crystal, symmetry, system, method, remark, result
monoclinic GaMnCsF7, C2, temperature: 300, Boltzmann equation in r2SCAN+U, without scattering by spins, "r2SCAN+U BTE lattice thermal conductivity κ_lat at room temperature, averaged over x, y and z 1.34 W/(m·K); lattice thermal conductivity κl along the lowest-conductivity direction, calculated with r²SCAN+U at room temperature 0.71 W/(m·K); maximum-to-minimum directional phonon thermal conductivity ratio at room temperature from r²SCAN+U 2.4"
rhombohedral NbTaAg2O6, R3, -, HSE06, -, theoretical energy gap 3.3 eV